amorphous HfO2 with 6.7 OH per nm², reaction O-[C4H12NSi]* + HfCp(OMe)3 → O-Hf(C5H5)(OMe)2* + [C4H12NSi]OMe (HfCp(OMe)3 = (cyclopentadienyl)trimethoxohafnium) at a full inhibitor layer of bis(dimethylamino)dimethylsilane (bound by SiMe2(NMe2)2 + H* → SiC4H12N* + C2H7N; 1.7 per nm²), 1.19 nm² cell, gas at 10 Pa / transition-state theory on ωB97M-V//r2SCAN+rVV10 (remark: not checked against measurements; no saddle was found; one patch of a glass that a learned potential made; the products lie above the transition state; with estimated vibrations) / log10 of the reactive sticking coefficient at 250 °C: -9.3
interstitial H near the interface of monoclinic HfO2(001) on amorphous SiO2, 1.6 Å into the amorphous SiO2 from interface 1, bonded to 1 O at charge +1, bonded to 1 Si at charge -1 / DFT (r2SCAN) (remark: one site in one model; a metastable level in HSE06; includes a wider rearrangement of the stack; the H stays a proton, with its electrons on the stack's own atoms; the same calculation in HSE06 missed its lab check) / E(0/-1) − E_v, m-HfO2: 2.32 eV